We ran PBEsol on r2SCAN+rVV10 geometries on an unsupported 6-cation-layer HfO2 (100) slab cleaved from the monoclinic P21/c phase (each surface carrying 2 added H2O per 27 Å²) (remark: not checked against measurements) and found that its total energy referenced to the bulk monoclinic (P21/c) crystal and isolated H2O molecules at T = 0 K is -64.4 meV per cation.
When a free-standing (110) film of 8 cation layers cut from polar orthorhombic (Pca21) Hf0.5Zr0.5O2 (polar axis c, Hf and Zr in alternate planes, with 2 H2O taken up on each face per 37 Å² cell) is calculated with r2SCAN on r2SCAN+rVV10 geometries (remark: not checked against measurements), the total energy referenced to the bulk monoclinic (P21/c) crystal and isolated H2O molecules at T = 0 K is 78.8 meV per cation and the energy of the parent bulk crystal relative to the bulk monoclinic (P21/c) phase is 55.3 meV per cation.
When a freestanding (110)-oriented tetragonal ZrO2 (P42/nmc) thin film with a thickness of 6 cation layers (planes indexed using lattice constants 3.6, 3.6, 5.2 Å, after adsorption of 1 H2O on each face of the 26 Å² cell) is calculated with HSE06 on r2SCAN+rVV10 geometries (remark: not checked against measurements; it may have no barrier to the lower form; only metastable), the total energy referenced to the bulk monoclinic (P21/c) crystal and isolated H2O molecules at T = 0 K is 310.1 meV per cation.